DFT results

clean (001) surface of germanium with 2×1 periodicity, reaction AsH3(g) → AsH2* + H* (dissociative adsorption; AsH2 goes to the Ge atom and H to the Sn atom) at neighbouring atoms of two dimers in one row (bare Ge and bare Sn), 2.56 nm² cell | r²SCAN+rVV10 (remark: this method missed its lab check on barriers; the adsorbed state is at another site) | activation barrier (from the adsorbed state) 0.64 eV
α-Al2O3 (R-3c), Zr on Al's site, charge -1, spin 1, about C3 symmetry, nucleus: Al with 6 O at 1.84 to 1.97 Å, 4.76 Å from the atom with the most spin, mean of 3 alike | PBEsol on HSE06 geometries (remark: the sign means little, as η is near 1) | quadrupole coupling eQVzz/h of ²⁷Al 2.01 MHz
amorphous InGaZnO$_4$ (a-InGaZnO$_4$), O atom (of a hydroxyl; neighbours Ga at 1.88 Å (which has 4 O), Zn at 2.06 Å (5 O); H at 0.992 Å; 0.99 Å from the defect) at interstitial H (charge +1; as a hydroxyl; nearest metals Zn at 2.3 Å, Ga at 2.4 Å, Zn at 2.8 Å, In at 3.0 Å and Ga at 3.1 Å) | LAK with a full core hole on r²SCAN geometries (remark: such values missed their lab check; a learned potential made the glass; the structure isn't a minimum in HSE06; includes a lasting rearrangement of the glass) | shift of the onset of the O K-edge absorption (relative to the same atom without the defect) 2.11 eV | shift of the centroid of the O K-edge absorption (relative to the same atom without the defect) 0.95 eV
the gas-phase reaction AlH(N(CH3)2)2 → AlH(N(CH3)2) + N(CH3)2 | a collision-limit estimate on PBE0-D3(BJ) with Lindemann falloff (remark: not checked against measurements) | log10 of an upper bound on the rate constant in s⁻¹ (300 °C, in 100 Pa of N2) -13.0
gaseous CS2, name: carbon disulfide | ωB97M-V//ωB97X-D3(BJ) | S 3p share of the orbital emptied by vertical ionization 99 % | root-mean-square radius of the orbital emptied by vertical ionization 1.9 Å
clean Si(001)-2×1, band of the Si-H stretch of SiH bonded to Ge and two Si (one mode per cell) at the reacting site after the step SiH2Cl2(g) → SiHCl2* + H* (at the two atoms of one dimer (bare Si and bare Ge)), 2.4 nm² cell | rev-vdW-DF2 (remark: the product may have lower forms) | harmonic wavenumber 2085 cm-1
the reaction Rh(PF3)4* → Rh(PF3)3* + PF3* on Si-terminated MnP-type RhSi(011) (axes b < a < c) | harmonic transition-state theory on rev-vdW-DF2 (remark: this method missed its lab check on barriers; no saddle, as the path falls straight to the products) | log10 of the forward rate constant in s⁻¹ (200 °C) 11.7 | log10 of the forward rate constant in s⁻¹ (300 °C) 11.9 | log10 of the forward rate constant in s⁻¹ (400 °C) 12.0 | log10 of the backward rate constant in s⁻¹ (300 °C, per site at unit coverages) -4.3
gas-phase dissociative electron attachment e⁻ + InMe2(iPr) → InMe(iPr) + CH3⁻ | ωB97M-V//ωB97X-D3(BJ) (remark: not checked against measurements) | thermochemical threshold energy at 0 K 2.65 eV
a-In–Ga–Zn–O with cation ratio In:Ga:Zn = 1:1:2, O atom (bonded to 1 In and 2 Zn; 3.50 Å from the defect) at an O vacancy (charge 0; the missing O was bonded to 1 In and 3 Zn; nearest metals In at 1.6 Å, Zn at 1.8 Å, Zn at 2.3 Å, Zn at 2.4 Å and Ga at 3.6 Å) | HSE06 on r²SCAN geometries (remark: such values missed their lab check; a learned potential made the glass) | quadrupole coupling C_Q of ¹⁷O 4.53 MHz
Y + Hf system (two neutral atoms in free space), lowest electronic state found, positive if the Hf end is positive | scalar-relativistic r²SCAN | dipole moment (1.4 Å apart) -0.53 D | dipole moment (1.5 Å apart) -0.66 D | dipole moment (1.6 Å apart) -0.86 D | dipole moment (1.8 Å apart) -1.56 D | dipole moment (2 Å apart) -3.99 D | dipole moment (2.2 Å apart) -3.99 D
AlIr (Pm$\bar{3}$m), interstitial phosphorus (P$_\text{i}$) diffusion, at the highest saddle for diffusion in three dimensions, P next to 3 Al and 2 Ir, host Al displaced off the lattice sites | r²SCAN (remark: the real crystal is probably full of vacancies, unlike this ideal one) | shortest P-Al distance 2.06 Å | shortest P-Ir distance 2.13 Å | distance of P from the nearest ideal Al site (a vacated one) 1.18 Å | length of P's hop 1.44 Å
niobium monophosphide (I4$_1$md), free-standing 0.66 nm diameter [110] nanowire, 10 atoms per repeat, as Nb5P5, 300 K, current along the wire | RPBE on rescaled r²SCAN geometries (remark: not checked against measurements; partly reconstructed from the ideal cut) | ballistic conductance 3.42 G₀ | ballistic conductance per cross-sectional area 0.772 ×10¹⁵ S/m² | ratio to the bulk's ballistic conductance per area 11.3 | ratio to the bulk's conductivity (at the same constant relaxation time) 12.2